When the He interstitial (He_i) in YZrNi2 in P21/m is calculated with r²SCAN, the binding energy of an extra helium atom to the host lattice is -1.87 eV, the partial atomic volume of a single added He atom is 4.8 Å³ and the net spin moment change of the simulation cell after inserting one helium atom is 0.00 Bohr magnetons.